DFT results

monoclinic ZrO2 (P21/c), vacancy of Zr, charge -3, spin 1/2, about C1 symmetry, nucleus: O with 2 Zr at 2.06 to 2.12 Å and 1 O at 2.20 Å, with the most spin; DD-PBE0 on HSE06 geometries (remark: this charge is never the stable one); ¹⁷O isotropic hyperfine coupling constant: -39.4 MHz; ¹⁷O dipolar hyperfine coupling T (A∥ = a_iso + 2T): -118 MHz; nuclear quadrupole coupling constant of ¹⁷O: -12.6 MHz; N↑ − N↓ in the atom's Voronoi cell: 0.772 electrons
Si₄₄N₆₂H₂₆ model of a-SiN:H with 20% hydrogen content, one NO molecule, min.-energy site, 1 cell, d(center–nearest atom) = 2.97 Å in pristine glass, min. contact d(N···H) = 2.44 Å; rev-vdW-DF2 on r2SCAN+rVV10 geometries (remark: not checked against measurements; the glass is a bond-switching model; the search can miss sites where the gas takes an electron or reacts; a lower site may be missing); E_sol (vs. free gas, < 0 if bound): -0.44 eV
methylated amorphous SiO₂ with 2.8 × 10¹⁴ Si-CH₃/cm² and 1.4 × 10¹⁴ OH/cm² (SiOCH model), (2,4-dimethylpentadienyl)(ethylcyclopentadienyl)ruthenium adsorbed, 1.45 nm² periodic slab model; transition-state theory on r2SCAN+rVV10 (remark: not checked against measurements; one patch of a glass that a learned potential made; the slab may have a lower form); activation energy for molecular desorption from the Arrhenius equation at 250 °C: 0.84 eV; log10 of the prefactor of molecular desorption in s⁻¹ at 250 °C: 18.2; base-10 logarithm of the rate constant for desorption of the intact molecule in s⁻¹ at 150 °C: 8.2; base-10 logarithm of the rate constant for desorption of the intact molecule in s⁻¹ at 250 °C: 10.1; base-10 logarithm of the rate constant for desorption of the intact molecule in s⁻¹ at 350 °C: 11.4; base-10 logarithm of the rate constant for desorption of the intact molecule in s⁻¹ at 450 °C: 12.3
solid Ta(C9H20N3)(NMe2)4 (C9H20N3 has SMILES CCN=C([N-]C(C)(C)C)N(C)C), molecular crystal, sp. gr. P21/c, Z(primitive) = 4; rev-vdW-DF2 (remark: this method missed its lab check on differences between like compounds); zero-point contribution to ΔH_sub: -1.1 kJ mol⁻¹
bare cubic TaN(100), distorted, reaction HfI4 → HfI3* + I*, 10 Pa gas pressure, 1.54 nm² cell; transition-state theory on r2SCAN+rVV10 (remark: this method missed its lab check on sticking probabilities; a structure isn't fully relaxed; its electronic state is in doubt; the ideal slab's distortion is peculiar to this cell); log10 of the one-way (forward) rate per site in s⁻¹ at 250 °C, with no reverse reaction: 3.9
one H2 molecule on free-standing graphene with a divacancy whose 4 rim atoms are replaced by O; r2SCAN+rVV10; zero-point contribution to the permeation TS energy with respect to the isolated gas-phase species: 0.226 eV
SiF₃N(CH₃)₂* dissociation to SiF₂N(CH₃)₂* and F* on Mo/Si-terminated t-MoSi₂(110); r2SCAN+rVV10//rev-vdW-DF2 (remark: not checked against measurements); ΔE of reaction with adsorbates at infinite separation: -0.35 eV
4H-silicon carbide, interstitial sulfur diffusion, path: the lowest for long-range travel within one plane, charge 0; r²SCAN (remark: a rival form or path lies close; not checked against measurements); E_m(ΔV/V_0 = -1.5%, hydrostatic strain): 1.352 eV; E_m(ΔV/V_0 = +1.5%, hydrostatic strain): 1.319 eV; E_m at -2% biaxial (001) in-plane strain: 1.346 eV; E_m at +2% biaxial (001) in-plane strain: 1.315 eV; lowest migration barrier over all orientations with uniaxial stress along [100] giving -1% strain: 1.453 eV; lowest migration barrier over all orientations with uniaxial stress along [100] giving +1% strain: 1.432 eV
bare RuAl (110) substrate, C atom (in C12H13Ru; bonded to H and 2 C, and to 2 Ru of the surface) of reacted (benzene)(1,3-cyclohexadiene)ruthenium (split into C12H13Ru (on Al and Ru) and H (on Ru)), coverage = 1.00/nm2; r2SCAN ΔSCF on r2SCAN+rVV10 geometries (remark: not checked against measurements; other products may be lower); core-level C 1s binding-energy shift (relative to C bonded to H, 2 C and Ru in gaseous Ru(C6H6)(chd), 1.41, 1.42 and 2.21 Å from its heavy neighbours, after adding the adsorbate-free surface's work function): -0.94 eV; initial-state part of the C 1s shift (relative to C bonded to H, 2 C and Ru in gaseous Ru(C6H6)(chd), 1.41, 1.42 and 2.21 Å from its heavy neighbours, after adding the adsorbate-free surface's work function): 1.81 eV; final-state (screening) part of the C 1s shift (relative to C bonded to H, 2 C and Ru in gaseous Ru(C6H6)(chd), 1.41, 1.42 and 2.21 Å from its heavy neighbours, after adding the adsorbate-free surface's work function): -2.75 eV
Ru2Al3 (I4/mmm), interstitial O, under 1 bar each of H2O and H2, if no compound forms; r2SCAN+rVV10 on rescaled r2SCAN geometries (remark: not checked against measurements); log10 of the oxygen solubility (atoms per host atom) at 100 °C: -16.1; log10 of the oxygen solubility (atoms per host atom) at 400 °C: -9.8; log10 of the oxygen solubility (atoms per host atom) at 800 °C: -6.7
amorphous oxide with a metal composition of In:Ga:Zn = 10:1:1, In atom (bonded to 6 O; 3.24 Å from the defect) at interstitial H (charge -1; as a hydroxyl; nearest metals In at 2.6 Å, Ga at 2.7 Å, In at 2.7 Å, In at 2.7 Å and In at 2.8 Å); r²SCAN (remark: such values missed their lab check, which had only other elements; a learned potential made the glass; it may ionize in a larger cell; metals trap two of the electrons, and in HSE06 such forms are almost never as stable as charge +1); ¹¹⁵In NQCC (C_Q): 232 MHz; EFG asymmetry parameter η: 0.67
amorphous In-Ga-Zn oxide (In:Ga:Zn = 3:1:2), O atom (bonded to 2 In and 2 Zn; 3.33 Å from the defect) at an O vacancy holding one H (charge +1; as H on metal; the missing O was bonded to 3 In and 1 Zn; nearest metals Zn at 2.0 Å, In at 2.2 Å, In at 2.5 Å, In at 2.5 Å and In at 3.6 Å); HSE06 on r2SCAN geometries (remark: such values missed their lab check; a learned potential made the glass); C_Q (e²qQ/h) of ¹⁷O: -2.53 MHz